Simulation summary

r²SCAN with HSE06 band edges run on Ruddlesden-Popper strontium orthotitanate in I4/mmm, tetragonal, lithium at the strontium position, in the growth that favours it most finished: formation energy with Fermi level at valence band top (charge +1) = 1.78 eV, formation energy with Fermi level at valence band top (charge 0) = 2.42 eV, formation energy with Fermi level at valence band top (charge -1) = 3.18 eV
r2SCAN meta-GGA run on Th2Ge in I4/mcm, tetragonal, (100) facet, terminated by Th over Ge finished: surface energy = 1.64 J/m2